Simulation summary

BEEF-vdW against the same mixture predicts that Ti2WB6 in R-3m (compare: mixture) has a formation energy from competing phases (BEEF-vdW) of 26 meV atom⁻¹.